Calculated properties

O-vacancy defect near the interface between Al$_{2}$O$_{3}$ and Al$_{0.25}$Ga$_{0.75}$N(0001), Ga-face (0001) Al$_{0.25}$Ga$_{0.75}$N against a-Al$_{2}$O$_{3}$, interface 1, 0.8 Å into the amorphous side, local environment 2 Al + 1 Ga by HISS (remark: one site in one model; a nearby site is lower; a lower state of another sort isn't counted; a lower structure may be missing; the same calculation in HSE06 missed its lab check) => transition level above valence band of Al0.25Ga0.75N (+2/0) 2.88 eV
H interstitial at Si$_{3}$N$_{4}$/polar Al$_{0.25}$Ga$_{0.75}$N interfaces, 3.6 Å into the Al0.25Ga0.75N from interface 1, the metal face, (0001), of Al0.25Ga0.75N against Si3N4, bonded to 1 N at charge +1, bonded to 1 Al + 2 Ga at charge -1 by HISS (remark: one site in one model; a metastable level in HSE06; the H stays a proton, with its electrons on the stack's own atoms; its depth differs with its charge; the same calculation in HSE06 missed its lab check) => transition level above valence band of Al0.25Ga0.75N (0/-1) 2.97 eV